- a-InGaZnO4 (low density, 5.53 g/cc), Ga atom (bonded to 4 O; to 5 O without the defect; 2.57 Å from the defect) at an O vacancy (charge 0; the missing O was bonded to 2 Ga and 2 Zn; nearest metals Ga at 1.2 Å, Zn at 1.8 Å, Zn at 1.9 Å, Ga at 2.6 Å and Ga at 2.9 Å): HSE06 on r²SCAN geometries (remark: such values missed their lab check; a learned potential made the glass) C_Q(⁷¹Ga) 11.7 MHz
- amorphous Ga-Zn oxide (Ga:Zn = 5:1), Ga atom (bonded to 5 O; 3.08 Å from the defect) at interstitial H (charge -1; as a hydroxyl; nearest metals Ga at 2.3 Å, Zn at 2.8 Å, Ga at 3.0 Å, Ga at 3.1 Å and Ga at 3.1 Å): LAK on r²SCAN geometries (remark: such values missed their lab check; a learned potential made the glass; metals trap two of the electrons, and in HSE06 such forms are almost never as stable as charge +1) C_Q(⁷¹Ga) 20.5 MHz
- amorphous mixed oxide of indium, gallium and zinc in the atomic proportions 5:1:3, Ga atom (bonded to 4 O at 1.77 to 1.95 Å), pristine structure from quench run 1: r2SCAN meta-GGA (remark: such values missed their lab check; a learned potential made the glass) C_Q(⁷¹Ga) 22.3 MHz, asymmetry parameter η of the electric field gradient tensor 0.82
- amorphous Ga2O3, Ga atom (bonded to 4 O at 1.85 to 1.87 Å), defect-free, quenched sample 2: r2SCAN meta-GGA (remark: such values missed their lab check; a learned potential made the glass) C_Q(⁷¹Ga) 10.0 MHz, asymmetry parameter η of the electric field gradient tensor 0.65